Calculated properties

crystal; symmetry; case; method; result
HfZrPdS6; P1; -2% biaxial strain in the (010) plane; rev-vdW-DF2; "energy relative to the unstrained cell 7.414 meV/atom; mean in-plane stress, positive in tension -3.039 GPa"
spinel ZnGa2O4; Fd-3m; +1.5% biaxial strain in the (001) plane; DFT (PBEsol); "energy relative to the unstrained cell 3.050 meV/atom; mean in-plane stress, positive in tension 3.256 GPa"
tetragonal lanthanum yttrium indium oxide (LaYIn2O6); P4/mmm; -; WC; theoretical band gap 1.63 eV
BaCrS2; P4/nmm; spins parallel; AM05; "density of states within about 0.4 eV of the Fermi level 0.264 states/eV per atom; spin polarisation near the Fermi level 43.45 %; largest spin moment on one atom 3.196 μB"